Computed values

Q: What does HSEsol give for a (010) slab of monoclinic MnFeS$_{3}$ (manganese iron sulfide) (P2$_{1}$/m, no. 11) (8.1 Å thick) (remark: doubtful: this k-mesh is coarse for a metal)?
A: The work function is 5.63 eV.

Task: estimate the DFT-HSE06 result for a monoclinic intermetallic TiTa$_{2}$Nb$_{2}$(110) slab (C2/m, no. 12) (13.0 Å thick).
Answer: work function 3.95 eV

Q: What does DFT-r2SCAN give for the (110) surface of Ni2CuAl3 (P4/mmm) (4.1 Å film)?
A: The work function is 4.82 eV.

Task: estimate the vdW-DF2 result for a slab cut parallel to the (110) plane of intermetallic Y$_{4}$PtIn$_{3}$ (~10 Å thick, indexed on the ordered crystal's axes, outermost Y replaced by Lu).
Answer: work function 4.00 eV

Task: estimate the DFT-r2SCAN result for a trigonal Y$_{3}$AsS$_{2}$(10$\bar{1}$0) slab (P$\bar{3}$m1, no. 164) (13.6 Å thick).
Answer: work function 3.38 eV

Q: What does DFT-r2SCAN give for a (110) slab of monoclinic Sc$_{3}$In$_{2}$Te$_{6}$ (scandium indium telluride) (C2/m, no. 12) (17.8 Å thick)?
A: The work function is 4.81 eV.

Task: estimate the r2SCAN+SOC result for a tetragonal intermetallic HfZr$_{2}$Zn$_{3}$(110) slab (P4/mmm, no. 123) (7.0 Å thick).
Answer: work function 4.26 eV

Task: estimate the BLYP result for a trigonal intermetallic MgAu$_{2}$AgAl$_{2}$(10$\bar{1}$0) slab (P$\bar{3}$m1, no. 164) (3.9 Å thick).
Answer: work function 3.65 eV

Q: What does DFT-r2SCAN give for an orthorhombic intermetallic W$_{7}$Ag(100) slab (Cmmm, no. 65) (7.9 Å thick)?
A: The work function is 4.22 eV.

Task: estimate the DFT-r2SCAN result for a rhombohedral intermetallic BaPdCuGa(11$\bar{2}$0) slab (R3m, no. 160) (4.4 Å thick).
Answer: work function 3.04 eV

Task: estimate the TASK result for a neutral Se vacancy in a sheet of Ta$_{2}$Te$_{2}$Se (30-atom supercell) (remark: doubtful).
Answer: work function 4.43 eV

Task: estimate the HSE12s result for a monoclinic Sc$_{4}$TiO$_{4}$Se$_{4}$(100) slab (C2/m, no. 12) (6.6 Å thick).
Answer: work function 3.73 eV

Task: estimate the DFT-PBEsol result for the (10-10) surface of Ni6Ge2Si (P-62m) (5.6 Å film).
Answer: work function 4.91 eV

Task: estimate the DFT-PBEsol result for a monoclinic Ba$_{6}$NO$_{3}$F$_{2}$(010) slab (C2/m, no. 12) (5.9 Å thick).
Answer: work function 1.98 eV

Task: estimate the optB88-vdW result for a slab cut parallel to the (10$\bar{1}$0) plane of intermetallic ZrAuIn (~12 Å thick, indexed on the ordered crystal's axes, outermost Au replaced by Ag).
Answer: work function 4.10 eV

Task: estimate the r2SCAN+SOC result for the (100) surface of Zr2AlSi2 (Immm) (5.8 Å film).
Answer: work function 4.25 eV

Q: What does DFT-HSE06 give for a tetragonal intermetallic WRhPtNi(100) slab (I$\bar{4}$m2, no. 119) (7.6 Å thick)?
A: The work function is 5.01 eV.

Q: What does DFT-HSE06 give for a rhombohedral intermetallic CaIr$_{2}$RhAl$_{4}$(10$\bar{1}$0) slab (R$\bar{3}$m, no. 166) (3.6 Å thick)?
A: The work function is 3.88 eV.

Task: estimate the rev-vdW-DF2 result for the (110) surface of TaMo10 (C2/m) (12.4 Å film).
Answer: work function 3.65 eV

Task: estimate the DFT-r2SCAN result for the (110) surface of Fe2PtPdNi2 (P4/mmm) (11.1 Å film).
Answer: work function 4.75 eV

Q: What does rVV10 give for a sheet of Sc3CF3 (R-3) (2 layers)?
A: The work function is 3.63 eV.

Task: estimate the DFT-r2SCAN result for a (110) film of RuPtP (about 8 Å thick).
Answer: work function 4.81 eV

Task: estimate the DFT-PBEsol result for the (010) surface of IrNi5 (Amm2) (6.4 Å film).
Answer: work function 4.77 eV

Q: What does MS-PBEl give for a (11$\bar{2}$0) slab of monoclinic HgP$_{2}$ (mercury phosphide) (Cm, no. 8) (8.3 Å thick) (remark: doubtful)?
A: The work function is 4.63 eV.